Simulation summary

When the clean Al(110) surface after uptake of 6.7 H atoms/nm² (0.90 nm² cell) is calculated with r2SCAN+rVV10 (remark: a rebuilt layer, which a real surface needn't reach; from a provisional projection), the H-Al ICOHP (avg.), added H attached to 2 Al is -3.21 eV and the average H–Al ICOBI of added H atoms coordinated to 2 Al is 0.41.